Computed values

* BaAlGaSiSe6 (space group P1): r²SCAN+D3(BJ)-ATM electron effective mass m* 0.44 m₀